DFT results

## amorphous In-Ga-Zn oxide (In:Ga:Zn = 2:1:3), O atom (bonded to 4 Zn; 2.40 Å from the defect) at interstitial H (charge -1; as H on metal; nearest metals Zn at 1.9 Å, In at 1.9 Å, Zn at 2.1 Å, Zn at 2.2 Å and In at 3.4 Å)
r2SCAN results
remark: such values missed their lab check; a learned potential made the glass; usually not the lowest form at this charge; includes a lasting rearrangement of the glass
quadrupole coupling C_Q of ¹⁷O: 2.02 MHz
field-gradient asymmetry η: 0.17

## near-interface C interstitial in nitrided SiO2/4H-SiC on the polar faces, 0.6 Å into the amorphous SiO2 from interface 2, the C face, (000-1), of 4H-SiC against nitrided SiO2, bonded to 2 C at charge +2, bonded to 1 C + 3 Si at charge -2, Fermi level at the VBM of 4H-SiC, against graphite
HISS results
remark: one site in one model; includes a wider rearrangement of the stack; its depth differs with its charge; not checked against measurements
formation energy (charge +2): 0.58 eV
formation energy (charge -1): 5.29 eV

## amorphous indium-gallium oxide (2:1 In:Ga), In atom (bonded to 6 O; 2.77 Å from the defect) at interstitial H (charge -1; as a hydroxyl; nearest metals In at 2.6 Å, In at 2.8 Å, In at 2.8 Å, In at 2.8 Å and Ga at 2.8 Å)
LAK on r2SCAN geometries results
remark: such values missed their lab check, which had only other elements; a learned potential made the glass; metals trap two of the electrons, and in HSE06 such forms are almost never as stable as charge +1; includes a lasting rearrangement of the glass
quadrupole coupling C_Q of ¹¹⁵In: -68 MHz

## Cl diffusion along the Σ5 (210)[001] symmetric tilt grain boundary in fcc Ag
r2SCAN results
remark: this method missed its lab check; may depend on the cell's width
migration barrier of the Cl interstitial or interstitialcy (along [1-20]): 0.43 eV

## Mg-doped Si (Fd-3m, 3.9×10²⁰ cm⁻³, 0.781 at.% substitutional Mg), regular array of uncharged dopant atoms, r2SCAN-optimized cell of the undoped host, site point group -43m
r2SCAN results
remark: not checked against measurements
mean nearest-neighbor distance of Mg: 2.551 Å
displacement of Mg from the lattice site: 0.00 Å
magnetic moment per dopant: 1.8 μB
mean nearest-neighbor distance of the replaced atom in the undoped host: 2.357 Å

## HF attack on a ScCl2(H2O)-OSc(OH)2(H2O) cluster representing Sc2O3 with Sc–O bond rupture in aqueous medium, 3 added explicit waters, c(etchant) = 1 mol/L, via initial addition of the new group to the metal
PBE0-D3(BJ)/SMD//B3LYP-D4 results
remark: this method missed its lab check; the metal has fewer neighbors than in many solids, so may react far more easily than its film; the metal may hold too few waters; ωB97M-V's barriers on metals are below measured ones; forms with a further bridge, which can be much lower, were left out
Gibbs energy barrier at 25 °C (largest rise from the reactants or any minimum reached first): 48.5 kJ/mol
log10 of the Eyring rate per bond in s⁻¹ (25 °C, 1 mol/L of etchant): 4.3

## the reaction HCOOH* → HCO* + OH* on Ru(0001) precovered with 1.3 dmbd per nm², 1.59 nm² cell, dmbd: 2,3-dimethylbutadiene
harmonic transition-state theory on optB88-vdW//rev-vdW-DF2 results
remark: the same calculation in rev-vdW-DF2 missed its lab check on clean surfaces' barriers
log10 of the forward rate constant in s⁻¹ (200 °C): 11.5
log10 of the forward rate constant in s⁻¹ (300 °C): 11.6
log10 of the forward rate constant in s⁻¹ (400 °C): 11.7

## 4H-SiC, complex of Si-site vanadium and a Si vacancy, 4H polytype, charge -1, spin 1, on the hexagonal site of Si and the quasi-cubic site of Si, about Cs symmetry, nucleus: Si with 4 C at 1.84 to 1.90 Å, 1.84 Å from the atom with the most spin, mean of 2 alike
DD-PBE0 on HSE06 geometries results
net spin on the atom (in its Voronoi cell): 0.012 electrons

## aqueous [Ti(NH2OH)(H2O)5]³⁺ ion, octahedral, doublet, ligand bound by 1 O on N, protonated at amine N; ligand, in any protonation state: hydroxylamine
ωB97M-V/SMD//B3LYP-D4 with no outer waters results
Wiberg bond order from Ti to the ligand's O on N: 0.73
lowest Wiberg bond order from Ti to water: 0.34
highest Wiberg bond order from Ti to water: 0.41

## a-HfO2-coated WSe2 monolayer, Se atom (bonded to 3 W at 2.52 to 2.53 Å; 3.0 Å from the defect's centre; 1.5 Å into the monolayer WSe2 from the interface) at an O dangling bond (backed by one Hf) (charge -1; 1.0 Å into the amorphous HfO2 from the interface) in a stack
PBEsol ΔSCF on HSE06+D3(BJ) geometries results
remark: atoms' shifts narrowly missed their lab check; one small model of the interface
core-level Se 3d binding-energy shift (relative to the same atom without the defect): -0.16 eV
initial-state part of the Se 3d shift (relative to the same atom without the defect): -0.15 eV
final-state (screening) part of the Se 3d shift (relative to the same atom without the defect): -0.01 eV

## clean (010) face of orthorhombic NiSi (Pnma, shortest axis b), Ti atom (bonded to 4 O, and to Si of the surface) of intact adsorbed Ti(OiPr)4, surface coverage 0.44 nm⁻²
RPBE ΔSCF on r2SCAN+rVV10 geometries results
remark: not checked against measurements; the thin slab distorts; the surface is metastable, as it has a lower form; partly dissociated, with a bond stretched by over 18%; less sure for a transition metal in a compound
core-level Ti 2p3/2 binding-energy shift (relative to Ti bonded to 4 O in gaseous Ti(OiPr)4, after adding the adsorbate-free surface's work function): -1.81 eV

## theta-Al2O3, complex of Al-site Ga and a H interstitial defect (Ga_Al–H_i), defect charge 0, S = 1/2, Al position (4 × O, d_avg = 1.77 Å), ~C1 point symmetry
r2SCAN on HSE06 geometries results
remark: this charge is never the stable one
net spin on all the Al atoms: 0.04 electrons
net spin on all the Ga atoms: 0.03 electrons
net spin on all the H atoms: 0.51 electrons
net spin on all the O atoms: 0.42 electrons

## Cu-Al compound CuAl [C2/m, monoclinic], complex of a N interstitial defect and a Cu vacancy (N_i–V_Cu), empty 2a Cu site, setting with β = 125°
PBEsol + defect scattering theory results
remark: not checked against measurements
residual resistivity in the dilute limit (averaged over directions): 25.2 μΩ cm per at.%

## amorphous indium-gallium oxide (1:1 In:Ga), Ga atom (with a share of the trapped electrons; neighbours O at 1.88, 1.96, 2.00 and 2.22 Å; nearest metal In at 2.86 Å; 1.57 Å from the defect) at an O vacancy with one H 2.1 Å away (charge -1; as H on metal; the missing O was bonded to 2 In and 1 Ga; the metals nearest to the vacant site are Ga at 1.6 Å, In at 2.0 Å, In at 2.2 Å, In at 3.7 Å and Ga at 3.7 Å)
HSE06 ΔSCF on r2SCAN geometries results
remark: not checked against measurements; a learned potential made the glass; it may ionize in a larger cell; metals trap two of the electrons, and in HSE06 such forms are almost never as stable as charge +1; without the cell's charged background, about 0.2 eV higher per unit of positive charge
core-level Ga 2p binding-energy shift (relative to its element's mean in the defect-free film): -0.92 eV

## zinc oxide (ZnO), O-site Te (Te_O), charge +1, spin 1/2, about C1 symmetry, nucleus: Te with 4 Zn at 2.51 to 2.64 Å, part of the defect and with the most spin
DD-PBE0 on HSE06 geometries results
net spin on the atom (in its Voronoi cell): 0.518 electrons

## reaction Mo(C6H6)2* + O* → Mo(cyclo[CCHCHCHCHCH])(C6H6)* + OH* on Mo(110) precovered with 9.1 O per nm², A = 1.75 nm²
harmonic transition-state theory on rev-vdW-DF2 results
remark: this method missed its lab check on clean surfaces' barriers; the barrier may be far too high, as the path may not begin at the reactant's lowest pose; may be too fast, as any rise to the separated fragments isn't counted
log10 of the forward rate constant in s⁻¹ (200 °C, per site at unit coverages): -2.4
log10 of the forward rate constant in s⁻¹ (300 °C, per site at unit coverages): 0.2
log10 of the forward rate constant in s⁻¹ (400 °C, per site at unit coverages): 2.1